Simulation summary

Crystal & Symmetry & System & Theory & Remark & Electron band mass [mₑ] \\
\hline
Ag2ScAlO4 & P2/c, #13 & 2 + 2 superlattice & AK13 & - & 0.60 \\
InSeH & Pm, #6 & - & r2SCAN+D3(BJ) & - & 0.26 \\
ordered CaMg2Se1.5S1.5 & P2/m, #10 & 1 + 1 superlattice & SCAN & doubtful & 0.47 \\
ordered Zn0.5Cd0.5TiO3 & R3, #146 & 1 + 1 superlattice & AM05 & doubtful & 2.33 \\
ordered Cs0.5K0.5VN2 & F-43m, #216 & - & SCAN & - & 0.26 \\
Al2Si2SbP & Pm & 1 + 1 superlattice & r²SCAN & - & 0.29 \\
Re2S2TeSe & P-4m2 & 2 + 2 superlattice & TASK & - & 0.41 \\
SrSbO2Cl & P21/m & - & GGA-PBEsol & - & 0.88 \\
SrPbH2O2ClBr & P3m1 & 1 + 1 superlattice & LDA & - & 0.44 \\
Cd4MgHgSe4Te2 & Pmm2 & 1 + 1 superlattice & MS2 & - & 0.08 \\
ordered Ba0.5Ca0.5Mg2Sb2 & Cmme, #67 & 2 + 2 superlattice & r²SCAN & - & 0.34 \\
ordered KTa0.5Nb0.5O3 & R3m, #160 & 1 + 1 superlattice & SCAN & - & 0.64 \\
BaGaBi & P3m1, #156 & - & r²SCAN & - & 0.28 \\
SnSeS & I212121 & 1 + 1 superlattice & WC & - & 0.30 \\
GeAsSe & C2/m & - & r2SCAN+D3(BJ) & doubtful & 0.15 \\
ordered ZnSe0.5S0.5 & P-4m2, #115 & 4 + 4 superlattice & LDA & - & 0.11 \\
ordered CuCNSe0.5S0.5 & Pm, #6 & 1 + 1 superlattice & PBEsol+D3(BJ) & - & 0.51 \\
ordered Ga0.5Al0.25In0.25P0.25As0.75 & Pm, #6 & 3 + 3 superlattice & HSE & - & 0.09 \\
Ba2Sr2AgAuO4F2 & Cm, #8 & 2 + 2 superlattice & HSE & - & 0.97 \\
NaCaCl3 & R3c & - & HSE & - & 0.42 \\
Al2SeSBrCl & Pm, #6 & 1 + 1 superlattice & TPSS & - & 0.39 \\
Mg2Zn2Cd2S4TeSe & Cm, #8 & 2 + 2 superlattice & r²SCAN & - & 0.19 \\
CsRhS2 & R-3m, #166 & - & HSE & - & 0.39 \\
CaMgTaN3 & C2, #5 & - & GGA-PBEsol & - & 0.54 \\